DFT (r2SCAN) predicts that Bi(10-11) surface (R-3m) (A7 structure, 18.7 Å slab, with a stepped cut in a cell of 9.06 × 9.80 Å at 62°, on one of the slab's two faces, for the outermost Bi atom) (remark: may depend on the slab's thickness) has a partial charge from Bader analysis of -0.02 e, a nearest-neighbour Bi-Bi distance, smaller of 2 distinct values of 3.019 Å and a nearest-neighbour Bi-Bi distance, larger of 2 distinct values of 3.051 Å.

DFT (r2SCAN) gives an additional O atom in a-Mo2C (single supercell, lowest-energy position, d(Mo) = 2.05, 2.06, 2.10, 2.11 Å) (remark: a most stable site has a host atom moved to another place, and a lower one may have been missed; a learned potential made the glass) an O vibrational frequency (frozen host, lowest of three modes) of 400 cm-1, a median of the three oxygen vibration frequencies in the frozen-host approximation of 418 cm-1 and a vibrational frequency ν_max of O (highest of 3 modes, fixed host) of 581 cm-1.

DD-PBE0 on HSE06 geometries gives N on O's site next to a vacancy of O in MgO (Fm-3m) (charge +2, spin 1/2, about C2 symmetry, nucleus: Mg with 4 O at 1.96 to 2.09 Å and 1 N at 2.07 Å, 2.07 Å from the atom with the most spin, mean of 2 alike) (remark: the isotropic part lacks core polarization) a ²⁵Mg isotropic hyperfine coupling constant of 4.57 MHz and an anisotropic ²⁵Mg hyperfine coupling constant b (A∥ = a + 2b) of -0.23 MHz.

optB88-vdW//rev-vdW-DF2 gives the surface reaction of acac ligands with adsorbed HCOOH to adsorbed Hacac and HCOO on Rh(100) (Hacac: acetylacetone (enol), acac: acetylacetonate) (remark: not checked against measurements) a reaction energy relative to isolated adsorbed species, without coadsorbate interactions of -0.71 eV.

r2SCAN on r2SCAN+rVV10 geometries predicts that a Cl atom (bonded to Ta; Cl-Ta 2.31 Å; one of 3 alike) of intact adsorbed TaCl5 on Si0.5Ge0.5(100)-p(2×2) (clean, asymmetric-dimer model) (areal coverage of 0.82 per square nanometer) (remark: one random arrangement of the alloy; partly dissociated, with a bond stretched by over 18%) has a Cl Bader charge (ground state) of -0.54 e and a difference between the highest and lowest initial-state Cl 2p3/2 shifts of like atoms of 0.11 eV.

r2SCAN+rVV10 gives the reaction Si-O + HCl → Si-Cl + H-O of one molecule with one Si-O bond in glassy Hf2Si2O5N2 (product of attack on Si bonded to 2 O and 2 N at one representative 1.67 Å bond, displacing O bonded to 2 Si at 129° to that bond) (remark: a learned potential made the glass; other bonds change too) a Si···O separation of the attacked centre and the leaving atom of 3.17 Å, a distance from the molecule-derived Cl to the attacked Si site of 2.11 Å, an internuclear distance r from the transferred H to the Cl of the attacking molecule of 2.07 Å and a distance d(O–H) between the leaving and transferred atoms of 0.98 Å.

DFT (r2SCAN) gives an O atom (bonded to 1 In and 3 Zn at 1.95 to 2.26 Å) in amorphous In-Zn oxide (In:Zn = 1:5) (defect-free, quenched sample 6) (remark: such values missed their lab check; a learned potential made the glass) an oxygen-17 quadrupolar coupling C_Q of -1.77 MHz and a ηQ of 0.45.

PBEsol ΔSCF on r2SCAN+rVV10 geometries predicts that a surface Cu atom (bonded to 9 Cu, and to Ni of the adsorbate; level with the adsorbate-free surface's top heavy atom; one of 3 alike) beside the adsorbed product of the step Ni(CO)4 → Ni(CO)3* + CO* on clean (111) surface of copper (areal coverage of 1.14 per square nanometer) (remark: its lab check passed, but had no case like this; the product may have lower forms) has a BE(Cu 2p3/2) relative to the Fermi edge with single-line experimental calibration of 932.63 eV and a Cu 2p3/2 core-level shift with respect to the substrate line of -0.18 eV.

r2SCAN ΔSCF on r2SCAN+rVV10 geometries predicts that an F atom (bonded to B; accepting an H bond from N; one of 3 alike) of intact adsorbed BF3 on NH-terminated TiN(111) (1 ML of NH on the sites of the next N layer) (areal coverage of 1.08 per square nanometer) (remark: not checked against measurements; an idealized termination) has a F 1s BE shift (after adding the work function of the surface without adsorbates, reference: F attached to B in BF3 vapor) of -6.61 eV, a F 1s BE shift, initial-state part (adsorbate-free surface WF added, reference: F bonded to B in gas-phase BF3) of -3.98 eV and a F 1s BE shift due to final-state effects, referenced to F bound to B in BF3 vapor (WF of the adsorbate-free surface added to the BE) of -2.63 eV.

DFT (r2SCAN) gives the aluminum-tantalum pair (Al_Zr–Ta_Hf) in ordered Hf0.5Zr0.5O2 (Pc) (polar orthorhombic, layer-by-layer Hf/Zr ordering on (001), defect charge -2) an O Bader charge (one atom, 4.2 Å from the defect center) of -1.29 e and a Zr Bader charge (one atom, 4.5 Å from the defect center) of 2.66 e.

r2SCAN+rVV10//rev-vdW-DF2 predicts that AlI3 adsorbed on Al/Cu-terminated η2-CuAl(001) (axes b < c < a) (remark: the same calculation in rev-vdW-DF2 missed its lab check) has an adsorption energy E_ads (negative = bound) of -2.61 eV and an E_f [reference phases: Al(s), HI(g), H2(g)] of -5.45 eV.

DFT-PBEsol predicts that magnesium and tin co-doped AlN, rocksalt phase, at 8.33% and 8.33% of the cation sites, respectively (fully relaxed, single Al40Mg4Sn4N48 SQS) (remark: not checked against measurements) has a unit-cell dimension a of 4.124 Å.

r2SCAN ΔSCF on HSE06+D3(BJ) geometries predicts that an added F atom (bonded to 1 Hf at 1.94 Å; 0.5 Å into the amorphous HfO2 from the interface) at an O vacancy with added F (charge +1; 0.5 Å into the amorphous HfO2 from the interface) in a stack of amorphous HfO2 on monolayer WSe2 (remark: atoms' shifts narrowly missed their lab check; one small model of the interface; includes a wider rearrangement of the stack; atoms move off their sites) has a F 1s binding energy referenced to the valence band maximum of monolayer WSe2, single-line calibrated of 683.56 eV.

optB86b-vdW on r2SCAN geometries gives calcium diffusion by exchange with a vacancy in Ti2CN (I41/amd) (ordered-alloy cell, substitutional defect at Ti as a complex with a Ti monovacancy) (remark: not checked against measurements; activation energies built on it missed their lab check) a 3D migration barrier of 4.37 eV and an E_saddle,max (solute hops) − E_min (solute–vacancy pair) of 3.59 eV.

DD-PBE0 on HSE06 geometries predicts that the silicon-vacancy pair (Si_Hf–Vac_O) in zircon-type HfSiO4 (charge +1, spin 1/2, about Cs symmetry, nucleus: Si with 5 O at 1.69 to 1.98 Å and 1 Si at 2.54 Å, part of the defect, 4.28 Å from the atom with the most spin) (remark: this charge is never the stable one; the isotropic part lacks core polarization) has a ²⁹Si isotropic hyperfine coupling constant of 0.04 MHz and an anisotropic ²⁹Si hyperfine constant b (A∥ = a + 2b) of -0.40 MHz.

r2SCAN-D4//ωB97X-D3(BJ) predicts that the gas-phase dissociative ionization e⁻ + MnCp(CO)2(OH2) → MnCp(CO)(OH2) + CO⁺ + 2 e⁻ (remark: not checked against measurements; the double hybrid and the other functionals disagree; a ground state's spin is unsure) has a thermodynamic threshold energy at 0 K of 16.01 eV.

LAK ΔSCF on r2SCAN geometries gives a metal with a share of the trapped electrons at an O vacancy (charge 0) in a-InZnO (In:Zn = 2:1) (remark: not checked against measurements; a learned potential made the glass; some sites may ionize in a larger cell; some sites aren't minima in HSE06; some sites include a lasting rearrangement of the glass) a mean In 3d core-level binding-energy shift over the 3 sites bonded to 5 O (relative to the In mean in the defect-free film) of -0.43 eV.

r2SCAN+rVV10//rev-vdW-DF2 predicts that SiH2N(C(CH3)(NCH3))(CH3)(ads) → SiHN(C(CH3)(NCH3))(CH3)(ads) + H(ads) on NiSi(010) with Ni/Si termination (axes b < a < c) (remark: the same calculation in rev-vdW-DF2 missed its lab check; the surface itself rearranges; the saddle is mainly another motion than the bond's breaking) has an activation energy (Ea) relative to the adsorbed reactant state of 0.12 eV.

r2SCAN on r2SCAN+rVV10 geometries predicts that a C atom (in C7H9Mn; bonded to 3 C and Mn) of the adsorbed product of the step Si-H* + Mn(EtCp)2 → Si-Mn(EtCp)* + EtCpH on (2×1)-reconstructed Si(100) surface with each dimer atom capped by one H (areal coverage of 0.85 per square nanometer) (remark: the product may have lower forms) has a C Bader charge (ground state) of -0.05 e, a q_Bader(C) with the core hole (hole charge included) of -1.20 e and an extra electrons in the adsorbate's Bader volumes with the core hole relative to the ground state (overestimate of charge transfer) of 0.26.

B3LYP-D4/C-PCM predicts that the fourth intermediate in the aqueous cleavage of the Si-O bond of SiF3-OSi(OH)3 (a cluster model of SiO2) by acid hydrolysis with H3O⁺ (2 further explicit waters, etchant at 1 mol/L, associative path; at this point: adduct) has a distance between the central Si and the leaving O of 2.087 Å.

HSE06-D3(BJ)//r2SCAN+rVV10 with a ωB97M-V cluster correction predicts that the etch step (*Ge)Ge(OH)3 + H2O(g) + NH3(g) → *GeH + Ge(OH)4(g) + NH3(g) (H2O breaking the last Ge-Ge back bond, with NH3 as the proton's relay; once the site has reacted with 2 H2O) on (2×1)-reconstructed Ge(100) surface with each dimer atom capped by a single H (1.28 nm² supercell) (remark: r2SCAN+rVV10 missed its lab check on barriers) has a reaction barrier measured from the adsorbed initial state of 1.08 eV, an E(TS) − E(separated reactants) of 0.13 eV and an overall reaction barrier, taken as the greatest climb from any state to a later one on the energy profile including desorption of 1.21 eV.

DD-PBE0 on HSE06 geometries predicts that iron replacing indium in zincblende InP (q = -1, S = 2, ~D2d) has a summed spin population Σρ(Fe) of 3.50 electrons, a summed spin population Σρ(In) of 0.17 electrons and a summed spin population Σρ(P) of 0.33 electrons.

DFT (r2SCAN) gives cleavage on the (211) plane of CuBe (Pm-3m) (cut between atomic planes 1.09 Å apart, with Cu and Be outermost on both sides) a decohesion stress at 0.15 Å opening without atomic relaxation of 15.3 GPa, a decohesion stress at 0.3 Å opening without atomic relaxation of 23.5 GPa, a decohesion stress at 0.45 Å opening without atomic relaxation of 27.8 GPa, a decohesion stress at 0.6 Å opening without atomic relaxation of 29.1 GPa, a decohesion stress at 0.8 Å opening without atomic relaxation of 28.0 GPa and a decohesion stress at 1.05 Å opening without atomic relaxation of 24.7 GPa.

DFT (r2SCAN) gives C on As's site next to C on As's site in CuAu-I ordered InGaAs2 (P-4m2) (In and Ga in alternate (001) planes (the real alloy is mostly random), charge +2, C1 symmetry, local vibrational mode: the 2nd highest of 4 found about its light atoms) a fractional contribution of one of the defect's two carbon atoms to the kinetic energy of the mode of 0.44, a fraction of the mode's kinetic energy on the other of the two defect C atoms of 0.41, a kinetic energy distribution (KED) fraction for one gallium atom 2.01 Å from the defect's carbon of 0.11, a kinetic energy distribution (KED) fraction for one gallium atom 2.08 Å from the defect's carbon of 0.04 and a polar angle θ of the displacement relative to c (one C of the two in the defect) of 81 °.

harmonic transition-state theory on r2SCAN+rVV10//rev-vdW-DF2 predicts that the reaction Pt(cyclo[CCHCHCHCH])(CH3)3* → Pt(CH3)3* + cyclo[CCHCHCHCH]* on Pt(111) (remark: the same calculation in rev-vdW-DF2 missed its lab check on barriers; the saddle has no imaginary mode on a rigid slab) has a log10 of the reverse rate constant in s⁻¹ at 300 °C, per site at unit coverages of 8.2.

ωB97M-V//r2SCAN+rVV10 gives N2 on the clean rutile SnO2(110) surface (non-dissociative adsorption, θ = 0.78 nm⁻²) (remark: depends on the slab's thickness) an adsorption energy (negative if bound) of -0.44 eV.

DFT (r2SCAN) predicts that Si on Mo's site in a stack of monoclinic HfO2(010) between Mo(110) electrodes (in the electrode's outer plane at interface 1, at a site bonded to 10 Mo + 1 O, 9.4×10¹³ per cm²) (remark: one site in one model; only its sign was checked against measurements) has a ΔSBH for electrons (positive = increase in effective work function) of 0.02 eV.

TASK on r2SCAN geometries gives F-43m GaSb with [Cd_Ga] = 1.1×10²¹ cm⁻³ (6.25% of Ga sites) (periodically repeated neutral impurity, at the pure host's r2SCAN+rVV10 lattice constants, SOC not included) (remark: the same calculation in HSE06 missed its lab check) a calculated change in Eg with doping (host-like valence edge to host-like conduction edge) of -0.027 eV.

r2SCAN+rVV10 gives the band of the in-plane vibration of H bonded to three Ru (the lower in wavenumber of 2 such; one mode per cell) at the reacting site after the step Pt(MeCp)Me3 → C9H15Pt* + H* (Pt(MeCp)Me3 dissociates at a C-H bond of the ring's methyl) on Ru(0001), with a quarter layer of O in hcp hollows (2×2) (1.0 nm² cell) (remark: not checked against measurements; the product may have lower forms) an IIR per cell (E ⊥ surface) of 0.4 km/mol.

DFT (r2SCAN) gives P substituting for Si at the coincidence interface of C54 TiSi2(001) with N-terminated TiN(111) (one solute atom per 1.38 nm², matched at 7:19 surface cells, rotated by 4.2°, TiN strained by -3.1% and -3.6%, with a the shortest axis and c the longest) (remark: this method missed its lab check; an idealized interface, with no sites tried inside the TiN; may depend strongly on the coverage; the host has moments that may be an artifact; the conductor would break within itself first; the fracture surfaces are metastable) a Rice-Wang change in work of separation per solute atom, solute on the TiSi2 fracture surface (negative if embrittling) of -0.97 eV and a solute effect on work of separation, ΔW_sep per unit area, solute on the TiSi2 cleavage surface of -0.11 J/m2.

ωB97M-V//ωB97X-D3(BJ) predicts that the gas-phase abstraction Al(CH3CH(CH3)O)(CH3)2 + Br → Al(CH3CH(CH3)O)(CH2)(CH3) + HBr has a ΔH_rxn at 298 K of 56.3 kJ/mol, a reaction free energy ΔG at 100 °C and 1 bar of 48.3 kJ/mol, a reaction free energy ΔG at 200 °C and 1 bar of 45.6 kJ/mol, a reaction free energy ΔG at 300 °C and 1 bar of 42.8 kJ/mol and a reaction free energy ΔG at 400 °C and 1 bar of 39.9 kJ/mol.

ωB97M-V//ωB97X-D3(BJ) predicts that the gas-phase dissociative electron attachment e⁻ + MnCp(CO)2(CNMe) → Mn(CO)2(CNMe)⁻ + Cp (CNMe: methyl isocyanide) (remark: not checked against measurements; the double hybrid and the other functionals disagree; spin-contaminated) has a thermodynamic threshold energy at 0 K of 3.38 eV.